Computed values

Within DFT-LDA, As substituting for Te (site 1 of 5) in WMo3Se3Te5 (space group P3m1) (1 in 15) (remark: doubtful: it includes the strain energy of another functional's geometry) is found to have a ΔE$_{sub}$ of 0.69 eV. Substitutional chromium on the molybdenum site (Cr$_{\mathrm{Mo}}$) in WMoS$_3$Se (space group No. 156) (1 out of 4) was studied in DFT-LDA (remark: doubtful: it includes the strain energy of another functional's geometry), where its ΔE$_{sub}$ equals 0.94 eV. Within GGA-PBEsol, substitutional barium on the yttrium site (Ba$_{\mathrm{Y}}$) (site 1 of 2) in Y$_2$Sc$_2$AlN$_5$ (space group No. 160) (1 out of 6) (remark: doubtful) is found to have a ΔE$_{sub}$ of 3.98 eV. Substitutional gallium on the silicon site (Ga$_{\mathrm{Si}}$) (6-fold site) in SnSi$_3$O$_8$ (space group No. 71) (1 out of 12) was studied in MACE-MPA-0 (machine-learned potential), where its ΔE$_{sub}$ equals 2.46 eV. Within GGA-PBEsol, Hf substituting for Nb in TaNbC (space group P3m1) (1 in 9) is found to have a ΔE$_{sub}$ of -0.15 eV. Substitutional nitrogen on the oxygen site (N$_{\mathrm{O}}$) (site 1 of 8) in HfTi$_3$O$_8$ (space group No. 8) (1 out of 24) was studied in r2SCAN meta-GGA, where its ΔE$_{sub}$ equals 5.50 eV. Substitutional antimony on the selenium site (Sb$_{\mathrm{Se}}$) in Mg$_2$SnZn$_3$S$_3$Se$_3$ (space group No. 157) (1 out of 9) was studied in GGA-PBE, where its ΔE$_{sub}$ equals 2.10 eV. Br substituting for Se in HfSn2S5Se (space group P3m1) (1 in 4) was studied in MACE-MPA-0+D3(BJ) (machine-learned potential), where its ΔE$_{sub}$ equals -0.74 eV. Substitutional lead on the indium site (Pb$_{\mathrm{In}}$) in Mo$_3$InTe$_3$ (space group No. 176) (1 out of 4) was studied in PET-OMat-S (machine-learned potential), where its ΔE$_{sub}$ equals 0.45 eV. Substitutional gold on the mercury site (Au$_{\mathrm{Hg}}$) (site 1 of 3) in Cd$_3$Hg$_3$STe$_5$ (space group No. 8) (1 out of 9) was studied in SevenNet-l3i5 (machine-learned potential), where its ΔE$_{sub}$ equals 0.37 eV. Substitutional aluminum on the cadmium site (Al$_{\mathrm{Cd}}$) in CdSnAs$_2$ (space group No. 166) (1 out of 7) was studied in MACE-MPA-0 (machine-learned potential), where its ΔE$_{sub}$ equals -0.49 eV. Within r2SCAN meta-GGA, substitutional bismuth on the germanium site (Bi$_{\mathrm{Ge}}$) in Si$_2$GeSn (space group No. 156) (1 out of 9) is found to have a ΔE$_{sub}$ of 1.42 eV.